{"formula": "thermal (non-plasma) ALD of Cu onto Cu(111) with sequential Cu(hfac)2 and N2H4 exposures, Cu(hfac)2 first", "case": "doses: 10 Pa for 2 s then 100 Pa for 10 s, with 5 s purges, hfac: hexafluoroacetylacetonate", "xc": "a mean-field microkinetic model on r2SCAN+rVV10//rev-vdW-DF2 (worse than guessing on published processes)", "remark": "this model missed its lab check; the precursor already loosens a ligand as it lands; the model has no sink for the precursor's carbon, so any that stays limits growth; no growth of Cu, with solid C favoured; that may be false, as this functional puts deposition too far uphill", "net Cu growth per cycle at 100 °C [atoms/nm²]": 0.0092, "net Cu growth per cycle at 200 °C [atoms/nm²]": 0.0053, "net Cu growth per cycle at 300 °C [atoms/nm²]": 0.00}